According to r2SCAN, VW4Mo2 (P-1) has an elastic tensor component C24 of -0.8 GPa, an elastic tensor component C25 of -17.5 GPa, an elastic tensor component C26 of 11.1 GPa, an elastic tensor component C34 of -0.8 GPa, an elastic tensor component C35 of 17.8 GPa and an elastic tensor component C36 of -11.8 GPa.